quartz-type germanium dioxide, germanium-site lead (PbGe) by r2SCAN -> Bader charge of the Pb atom (defect charge 0) 2.13 e, Bader charge of the Pb atom (defect charge -2) 1.43 e